short-circuited W(110)/Hf<sub>0.5</sub>Zr<sub>0.5</sub>O<sub>2</sub>(001)/W(110) capacitor with a polar Pca2_1 film, 8 cation planes thick, ordered alloy, bcc W strained to fit the film, abrupt single-domain model, polarization counted from cubic fluorite, with 1/2 O removed for each outermost cation at its top interface, polarized toward the top interface; r²SCAN+rVV10 (remark: not checked against measurements); out-of-plane polarization in the film's middle as a share of the bulk's 94 %
short-circuited Mo(110)/Hf<sub>0.5</sub>Zr<sub>0.5</sub>O<sub>2</sub>(001)/Mo(110) capacitor with a polar Pca2_1 film, 8 cation planes thick, ordered alloy, bcc Mo strained to fit the film, abrupt single-domain model, polarization counted from cubic fluorite, with Al in place of all the outermost cations and 1/2 O removed for each outermost cation at its top interface, polarized toward the top interface; r²SCAN+rVV10 (remark: not checked against measurements); out-of-plane polarization in the film's middle as a share of the bulk's 90 %